Ni<sub>6</sub>GeSi [P4/mmm, tetragonal] (-2% (001) biaxial strain) was studied in PET-OMAD-S (machine-learned potential), where its energy relative to the unstrained structure equals 9.349 meV atom⁻¹ and its average in-plane stress (tensile positive) equals -7.343 GPa.